At the r²SCAN+rVV10 level, the band of the antisymmetric C-H stretch of CH3 bonded to O (6 modes per cell) at the reacting site before the step O-Hf(OMe)3* + H2S → O-Hf(OMe)2(SH)* + MeOH (earlier: Hf(OMe)4 monomer binds at O-H and loses OMe as MeOH) on α-cristobalite SiO2(101) with 4.9 single silanols per nm² (1.6 nm² cell) shows an average bond length for the stretching mode of 1.095 angstrom and a Cartesian interatomic force constant along the bond of 29.2 eV/Å².